{"formula": "H2O(ads) → OH(ads) + H(ads) on Mo(110) at a PF3 precoverage of 3.6 nm⁻²", "case": "1.12 nm² cell", "xc": "harmonic transition-state theory on r2SCAN+rVV10//rev-vdW-DF2", "remark": "the same calculation in rev-vdW-DF2 missed its lab check on clean surfaces' barriers", "log10 of the forward rate constant in s⁻¹ (200 °C)": 9.0, "log10 of the forward rate constant in s⁻¹ (300 °C)": 9.8, "log10 of the forward rate constant in s⁻¹ (400 °C)": 10.3, "log10 of the backward rate constant in s⁻¹ (300 °C, per site at unit coverages)": -3.3}
{"formula": "hfac ligand decomposition on Rh(100) (hfac* → CF3C(O)CC(CF3)O* + H*)", "case": "hfac: hexafluoroacetylacetonate", "xc": "harmonic transition-state theory on r2SCAN+rVV10//rev-vdW-DF2", "remark": "the same calculation in rev-vdW-DF2 missed its lab check on barriers", "log10 of the forward rate constant in s⁻¹ (200 °C)": 8.9, "log10 of the forward rate constant in s⁻¹ (300 °C)": 9.6, "log10 of the forward rate constant in s⁻¹ (400 °C)": 10.2, "log10 of the backward rate constant in s⁻¹ (300 °C, per site at unit coverages)": 4.7}
{"formula": "reaction IrCp(CO)2* → IrCp(CO)* + CO* on Ir(211) precovered with 7.7 NH per nm²", "case": "1.82 nm² cell", "xc": "harmonic transition-state theory on r2SCAN+rVV10//rev-vdW-DF2", "remark": "the same calculation in rev-vdW-DF2 missed its lab check on clean surfaces' barriers; may be too fast, as any rise to the separated fragments isn't counted", "log10 of the forward rate constant in s⁻¹ (200 °C)": 10.4, "log10 of the forward rate constant in s⁻¹ (300 °C)": 10.8, "log10 of the forward rate constant in s⁻¹ (400 °C)": 11.2, "log10 of the reaction probability per collision from the gas (300 °C, if the layer doesn't block it)": 0.0}
{"formula": "reaction Ru(Me-amd)2(CO)2* → Ru(Me-amd)2(CO)* + CO* on Ru(0001) precovered with 4.4 C2H5 per nm²", "case": "1.59 nm² cell, Me-amd: N,N'-dimethylacetamidinate", "xc": "harmonic transition-state theory on RPBE//rev-vdW-DF2", "remark": "the layer rearranges into a higher form than its reference, and a lower one may exist; the barrier may be too high, as the path starts above the reactants' lowest state; the search may have missed a lower arrangement of the layer; may be too fast, as any rise to the separated fragments isn't counted; the reactant is unbound in this method, so this means little", "log10 of the forward rate constant in s⁻¹ (200 °C)": 8.1, "log10 of the forward rate constant in s⁻¹ (300 °C)": 8.9, "log10 of the forward rate constant in s⁻¹ (400 °C)": 9.5}
{"formula": "CH3CH* → CH2CH* + H* on the Al-terminated D0₂₃ ZrAl3(110) surface", "xc": "harmonic transition-state theory on RPBE//rev-vdW-DF2", "log10 of the forward rate constant in s⁻¹ (200 °C)": -0.4, "log10 of the forward rate constant in s⁻¹ (300 °C)": 1.8, "log10 of the forward rate constant in s⁻¹ (400 °C)": 3.5, "log10 of the backward rate constant in s⁻¹ (300 °C, per site at unit coverages)": 5.7}
{"formula": "reaction Ti(CH3NCH2)(N(CH3)2)3* → Ti(N(CH3)2)3* + CH3NCH2* on Si/Ti-terminated C54-TiSi2(131) (axes a < b < c)", "xc": "harmonic transition-state theory on RPBE//rev-vdW-DF2", "log10 of the forward rate constant in s⁻¹ (200 °C)": 10.1, "log10 of the forward rate constant in s⁻¹ (300 °C)": 10.6, "log10 of the forward rate constant in s⁻¹ (400 °C)": 10.9, "log10 of the backward rate constant in s⁻¹ (300 °C, per site at unit coverages)": -4.2}